A Fe substitutional on Zn (Fe_Zn) in K1 Li1 O2 Zn1 (C2/m) (1 in 6) was studied in r2SCAN+rVV10, where its ΔE_sub equals 0.9 eV.

Within r2SCAN, a W substitutional on Si (W_Si) (site 4 of 5) in 15R-silicon carbide (1 in 35) is found to have a ΔE_sub of 4.5 eV.

A Pb substitutional on Bi (Pb_Bi) in Bi2 Sb2 Se1 Te5 (C2/m) (1 in 6) was studied in LDA (remark: doubtful: it includes the strain energy of another functional's geometry), where its ΔE_sub equals 0.1 eV.

A Cd substitutional on Tl (Cd_Tl) in F6 Tl2 Zr1 (P-3m1) (1 in 6) was studied in LAK (remark: doubtful: it includes the strain energy of another functional's geometry), where its ΔE_sub equals 1.6 eV.

An Au substitutional on Ni (Au_Ni) in Ga1 La2 Ni2 (P4/mbm) (1 in 12) was studied in HSE06, where its ΔE_sub equals -0.8 eV.

Fe substituting for Ru in TaRuPd2 (P4/mmm) (1 in 8) was studied in PBEsol, where its ΔE_sub equals 0.3 eV.

An Au substitutional on Cu (Au_Cu) (site 4 of 4) in Al4 Cu4 Mo3 (Cm) (1 in 12) was studied in optB88-vdW (remark: doubtful: it includes the strain energy of another functional's geometry), where its ΔE_sub equals 0.1 eV.

Lu substituting for Hf in cubic Hf3N4 (I-43d) (1 in 24) was studied in PET-OMat-S (machine-learned potential), where its ΔE_sub equals 0.5 eV.

A Zn substitutional on Al (Zn_Al) in Al1 Cu1 Rh1 Ti1 (F-43m) (1 in 8) was studied in OFR2 (remark: doubtful: it includes the strain energy of another functional's geometry), where its ΔE_sub equals 0.9 eV.

Within HSE06, N substituting for O (next to 2 Sb) in Ba3AlSb2O9 (P-3m1) (1 in 18) is found to have a ΔE_sub of 3.2 eV.

Mo substituting for Ta in K2TaNbO6 (Cm) (1 in 4) was studied in PBEsol, where its ΔE_sub equals 3.5 eV.

Zr substituting for Nb in Nb2Ga3Al3 (P-4m2) (1 in 8) was studied in HSE06 (remark: doubtful: it includes the strain energy of another functional's geometry), where its ΔE_sub equals -0.2 eV.

Within PET-OMat-S (machine-learned potential), a Ni substitutional on Pt (Ni_Pt) in Ca2 Pt3 Sn1 (R-3m) (1 in 12) is found to have a ΔE_sub of 1.1 eV.

Within HSE06, a zinc dopant on a boron site (site 2 of 2) in B1 Ga1 P2 (P3m1) (1 in 8) (remark: doubtful: it includes the strain energy of another functional's geometry) is found to have a ΔE_sub of 0.4 eV.

Within PET-MAD-S 1.6 (machine-learned potential), an In substitutional on Al (In_Al) (next to 1 As and 3 P) in Al3 As1 B2 P4 (Cm) (1 in 21) is found to have a ΔE_sub of 1.0 eV.

Bi substituting for Ru in Sr2CaRuO6 (P21/c) (1 in 4) was studied in GAM (remark: doubtful: it includes the strain energy of another functional's geometry), where its ΔE_sub equals 0.0 eV.

A Cr substitutional on Pt (Cr_Pt) in CaF2-type platinum dialuminide (1 in 8) was studied in PET-OMat-S (machine-learned potential), where its ΔE_sub equals 3.9 eV.

Within PET-OMat-S (machine-learned potential), a Ge substitutional on S (Ge_S) (site 1 of 3) in 6H-zinc sulfide (P6_3mc) (1 in 24) is found to have a ΔE_sub of 3.9 eV.

Within r2SCAN, a Zn substitutional on Pd (Zn_Pd) (5-fold site) in Ag1 Ca2 Pd3 Sb4 (C222) (1 in 9) is found to have a ΔE_sub of 0.9 eV.

Within optB86b-vdW, a K-on-Ti substitution in C15 TiCo₂ (site fraction 1/8) (remark: doubtful: it includes the strain energy of another functional's geometry) is found to have a ΔE_sub of 5.0 eV.

Within PBEsol+D3, an In substitutional on Zn (In_Zn) (site 1 of 3) in Mg2 Se2 Te3 Zn3 (Cm) (1 in 9) (remark: doubtful: it includes the strain energy of another functional's geometry) is found to have a ΔE_sub of 0.7 eV.

Within BLYP, Cd substituting for Ga in Sc3NiGa2Al3 (P31m) (1 in 6) (remark: doubtful: it includes the strain energy of another functional's geometry) is found to have a ΔE_sub of 1.1 eV.

Within r2SCAN, Cd substituting for Pd (site 6 of 7) in Pd13B2 (P-1) (1 in 26) is found to have a ΔE_sub of -0.6 eV.

A Bi substitutional on Ge (Bi_Ge) in Ge3 La4 (I-43d) (1 in 12) was studied in PBEsol, where its ΔE_sub equals -0.2 eV.

A Si substitutional on Ga (Si_Ga) (9-fold site) in Ga4 La1 Pt6 (P-6m2) (1 in 12) was studied in PBEsol, where its ΔE_sub equals -0.6 eV.

An Au substitutional on Pt (Au_Pt) (next to 8 Ni and 4 Pt) in Ni5 Pt3 (Cmmm) (1 in 12) was studied in PBEsol, where its ΔE_sub equals 0.5 eV.

A Ga substitutional on Fe (Ga_Fe) in Fe1 Hf3 N1 (Cmcm) (1 in 6) was studied in r2SCAN (remark: doubtful), where its ΔE_sub equals -1.1 eV.

Within r2SCAN+SOC, a Ge substitutional on Ga (Ge_Ga) in Ba2 Ga1 Pt3 (Pmm2) (1 in 4) (remark: doubtful: it includes the strain energy of another functional's geometry) is found to have a ΔE_sub of 0.0 eV.

An Ag substitutional on Ir (Ag_Ir) in Ir1 Nb1 (P4/mmm) (1 in 16) was studied in HSE06, where its ΔE_sub equals 1.7 eV.

Within LDA, a Ge substitutional on Ga (Ge_Ga) (site 2 of 3) in Al1 Ga6 Sb7 (Imm2) (1 in 12) (remark: doubtful: it includes the strain energy of another functional's geometry) is found to have a ΔE_sub of 1.0 eV.

An O substitutional on N (O_N) in rhombohedral boron nitride (1 in 32) was studied in rVV10, where its ΔE_sub equals 1.4 eV.

Within MACE-MPA-0 (machine-learned potential), a B substitutional on C (B_C) (next to 4 Ge) in C2 Ge5 Sn1 (Cm) (1 in 8) is found to have a ΔE_sub of -0.7 eV.